protonolysis reaction SiCl(NH2)3(g) + NH3(g) → Si(NH2)4(g) + HCl(g) by transition-state theory with Eckart tunneling on PBE0-D3(BJ)//ωB97X-D3(BJ) (remark: the same calculation in ωB97M-V missed its lab check on rates) -> log10(k_∞/cm³ molecule⁻¹ s⁻¹) at 100 °C -17.8, log10(k_∞/cm³ molecule⁻¹ s⁻¹) at 200 °C -17.0, log10(k_∞/cm³ molecule⁻¹ s⁻¹) at 300 °C -16.5, log10(k_∞/cm³ molecule⁻¹ s⁻¹) at 400 °C -16.1
metathesis reaction GeCl4 + In(CH3)3 → GeCl3CH3 + In(CH3)2Cl in the gas phase by transition-state theory with Eckart tunneling on PW6B95-D3(BJ)//ωB97X-D3(BJ) (remark: not checked against measurements) -> log10(k_∞/cm³ molecule⁻¹ s⁻¹) at 100 °C -24.7, log10(k_∞/cm³ molecule⁻¹ s⁻¹) at 200 °C -22.8, log10(k_∞/cm³ molecule⁻¹ s⁻¹) at 300 °C -21.5, log10(k_∞/cm³ molecule⁻¹ s⁻¹) at 400 °C -20.5
the gas-phase protolysis W((CH3)3CN)2(N(CH3)2)2 + HCOOH → W((CH3)3CN)2(N(CH3)2)(HCOO) + HN(CH3)2 by transition-state theory with Eckart tunneling on ωB97M-V//ωB97X-D3(BJ) (remark: this method missed its lab check on rates; a lower saddle may exist; overstated, as the saddle lies below the reactants) -> log10(k_∞/cm³ molecule⁻¹ s⁻¹) at 100 °C -11.6, log10(k_∞/cm³ molecule⁻¹ s⁻¹) at 200 °C -12.5, log10(k_∞/cm³ molecule⁻¹ s⁻¹) at 300 °C -13.0, log10(k_∞/cm³ molecule⁻¹ s⁻¹) at 400 °C -13.4
protonolysis reaction Ta(CH3O)3(OH)2(g) + H2O(g) → Ta(CH3O)2(OH)3(g) + CH3OH(g) by transition-state theory with Eckart tunneling on r2SCAN-D4//ωB97X-D3(BJ) (remark: the same calculation in ωB97M-V missed its lab check on rates; overstated, as the saddle lies below the reactants) -> log10(k_∞/cm³ molecule⁻¹ s⁻¹) at 100 °C -12.2, log10(k_∞/cm³ molecule⁻¹ s⁻¹) at 200 °C -12.6, log10(k_∞/cm³ molecule⁻¹ s⁻¹) at 300 °C -12.8, log10(k_∞/cm³ molecule⁻¹ s⁻¹) at 400 °C -13.0
the gas-phase silylation PtCl2(CO)2 + Si2Cl6 → Pt(SiCl3)Cl(CO)2 + SiCl4 by transition-state theory with Eckart tunneling on PW6B95-D3(BJ)//ωB97X-D3(BJ) (remark: not checked against measurements) -> log10(k_∞/cm³ molecule⁻¹ s⁻¹) at 100 °C -40.6, log10(k_∞/cm³ molecule⁻¹ s⁻¹) at 200 °C -35.4, log10(k_∞/cm³ molecule⁻¹ s⁻¹) at 300 °C -32.0, log10(k_∞/cm³ molecule⁻¹ s⁻¹) at 400 °C -29.5
the gas-phase silylation Pt(CH3)2(cod) + SiH2Cl2 → Pt(SiHCl2)(CH3)(cod) + CH4, cod: 1,5-cyclooctadiene by transition-state theory with Eckart tunneling on PW6B95-D3(BJ)//ωB97X-D3(BJ) (remark: not checked against measurements) -> log10(k_∞/cm³ molecule⁻¹ s⁻¹) at 100 °C -23.0, log10(k_∞/cm³ molecule⁻¹ s⁻¹) at 200 °C -21.5, log10(k_∞/cm³ molecule⁻¹ s⁻¹) at 300 °C -20.6, log10(k_∞/cm³ molecule⁻¹ s⁻¹) at 400 °C -19.9
vapor-phase oxidative addition (OA) step RhCl3 + CH4 → RhH(CH3)Cl3 by transition-state theory with Eckart tunneling on r2SCAN-D4//ωB97X-D3(BJ) (remark: the same calculation in ωB97M-V missed its lab check on rates; a ground state's spin is unsure; a lower saddle may exist; needs a change of spin, so may be far slower; may be far slower at low pressure; a path in another spin may be far faster) -> decadic logarithm of the infinite-pressure rate coefficient in cm³ s⁻¹ molecule⁻¹ for the triplet route at 100 °C -19.5, decadic logarithm of the infinite-pressure rate coefficient in cm³ s⁻¹ molecule⁻¹ for the triplet route at 200 °C -17.9, decadic logarithm of the infinite-pressure rate coefficient in cm³ s⁻¹ molecule⁻¹ for the triplet route at 300 °C -16.8, decadic logarithm of the infinite-pressure rate coefficient in cm³ s⁻¹ molecule⁻¹ for the triplet route at 400 °C -16.0
the gas-phase ligand exchange TaH3Cp2 + Al(CH3)3 → TaH3(CH3)Cp + Al(CH3)2Cp by transition-state theory with Eckart tunneling on r2SCAN-D4//ωB97X-D3(BJ) (remark: not checked against measurements) -> log10(k_∞/cm³ molecule⁻¹ s⁻¹) at 100 °C -36.9, log10(k_∞/cm³ molecule⁻¹ s⁻¹) at 200 °C -32.4, log10(k_∞/cm³ molecule⁻¹ s⁻¹) at 300 °C -29.4, log10(k_∞/cm³ molecule⁻¹ s⁻¹) at 400 °C -27.3
protonolysis reaction AlH(CH3)2(g) + H2O2(g) → AlH(CH3)(OOH)(g) + CH4(g) by transition-state theory with Eckart tunneling on CCSD(T)//ωB97X-D3(BJ) (remark: the same calculation in ωB97M-V missed its lab check on rates; overstated, as the saddle lies below the reactants) -> log10(k_∞/cm³ molecule⁻¹ s⁻¹) at 100 °C -14.3, log10(k_∞/cm³ molecule⁻¹ s⁻¹) at 200 °C -14.2, log10(k_∞/cm³ molecule⁻¹ s⁻¹) at 300 °C -14.1, log10(k_∞/cm³ molecule⁻¹ s⁻¹) at 400 °C -14.1
the gas-phase protolysis WO2Cl2 + HN(CH3)2 → WO2(N(CH3)2)Cl + HCl by transition-state theory with Eckart tunneling on ωB97M-V//ωB97X-D3(BJ) (remark: this method missed its lab check on rates) -> log10(k_∞/cm³ molecule⁻¹ s⁻¹) at 100 °C -20.2, log10(k_∞/cm³ molecule⁻¹ s⁻¹) at 200 °C -19.1, log10(k_∞/cm³ molecule⁻¹ s⁻¹) at 300 °C -18.3, log10(k_∞/cm³ molecule⁻¹ s⁻¹) at 400 °C -17.7
gas-phase oxidative addition of HF at Rh(C2H4)(acac) to form RhH(C2H4)(acac)F, acac: acetylacetonate by transition-state theory with Eckart tunneling on PBE0-D3(BJ)//ωB97X-D3(BJ) (remark: the same calculation in ωB97M-V missed its lab check on rates; may be far slower at low pressure) -> log10(k_∞/cm³ molecule⁻¹ s⁻¹) at 100 °C -14.7, log10(k_∞/cm³ molecule⁻¹ s⁻¹) at 200 °C -14.4, log10(k_∞/cm³ molecule⁻¹ s⁻¹) at 300 °C -14.2, log10(k_∞/cm³ molecule⁻¹ s⁻¹) at 400 °C -14.0
the gas-phase addition W((CH3)3CN)2(N(CH3)2)2 + N2H4 → W((CH3)3CNH)((CH3)3CN)(N(CH3)2)2(NH2NH) by transition-state theory with Eckart tunneling on PW6B95-D3(BJ)//ωB97X-D3(BJ) (remark: not checked against measurements; may be far slower at low pressure) -> log10(k_∞/cm³ molecule⁻¹ s⁻¹) at 100 °C -26.9, log10(k_∞/cm³ molecule⁻¹ s⁻¹) at 200 °C -24.7, log10(k_∞/cm³ molecule⁻¹ s⁻¹) at 300 °C -23.1, log10(k_∞/cm³ molecule⁻¹ s⁻¹) at 400 °C -21.9